First-principles data

PET-OMat-S (machine-learned potential) gives cadmium tin antimonide (CdSnSb$_2$) [R3m, #160] (remark: without LO-TO splitting) a highest Γ-point phonon frequency of 173 cm^-1.

r2SCAN predicts that the (100) face of GaB$_2$As$_3$ [Imm2, #44] (5.4 Å thin film) has an ionization energy of 5.55 eV.

r2SCAN gives ordered Cs$_{0.25}$K$_{0.75}$F [Pm$\bar{3}$m, #221] a crystal density of 3.150 g/cm3, an average nearest-neighbor distance of 2.780 Å, a lattice parameter a of 5.561 Å, an average bond length from Cs to its 6 closest atoms of 2.780 Å and an average bond length from K to its 6 closest atoms of 2.780 Å.

PBEsol predicts that the neutral V$_{Sc}$ defect (site 1 of 2) in yttrium scandium indium nitride (YSc$_2$InN$_4$) [R3m, #160] (32-atom supercell, referenced to the pure elements) has an energy of formation of 9.76 eV.

r2SCAN gives the neutral Nb$_{Pb}$ defect in A15 Nb$_3$Pb [Pm$\bar{3}$n, #223] (periodic cell with 32 atoms) a density of states N(E) averaged over approximately E$_F$ ± 0.4 eV of 0.923 states/eV per atom.

MACE-MPA-0 (machine-learned potential) gives aluminum indium nitride (Al$_5$InN$_6$) [P31m, #157] a compression modulus of 176 GPa.

r2SCAN gives the (110) face of RuRhAl$_2$ intermetallic [P4/mmm, #123] (8.4 Å thin film) a specific surface energy of 2.38 J m⁻².

HSE06 gives the (11$\bar{2}$0) face of ordered Mg$_{0.5}$Zn$_{0.5}$O [R$\bar{3}$m, #166] (6.1 Å thin film) an ionization energy of 5.91 eV.

PBE predicts that HfTa$_3$Se$_3$O$_5$ [Pmm2, #25] has a calculated VBM–CBM gap of 0.00 eV.

vdW-DF2 predicts that the neutral V$_{S}$ defect (site 3 of 3) in ordered ZnS$_{0.6}$Se$_{0.4}$ [Cm, #8] (periodic cell with 30 atoms) has a calculated largest energy gap near the Fermi level of 1.558 eV and a calculated ε(lowest unoccupied) − ε(highest occupied) of 1.558 eV.

PBE predicts that the (11$\bar{2}$0) face of ordered Mg$_2$Si$_{0.5}$Ge$_{0.5}$ [R$\bar{3}$m, #166] (11.2 Å thin film) has an ionization energy of 3.95 eV.

rev-vdW-DF2 gives the neutral V$_{Nb}$ defect (next to 3 S and 3 Se) in ordered NbS$_{0.5}$Se$_{1.5}$ [P3m1, #156] (24-atom supercell, referenced to the pure elements) (remark: doubtful: it includes the strain energy of another functional's geometry) an energy of formation of 4.64 eV.